Simulation summary

## C14H14Cl2N2O4Pt (C2/c)
r2SCAN+rVV10 results
shortest H–C distance: 1.08 Å
shortest C–O distance: 1.22 Å
shortest N–C distance: 1.35 Å
closest C–C contact distance: 1.38 Å
shortest N–Pt distance: 2.01 Å
shortest Pt–Cl distance: 2.31 Å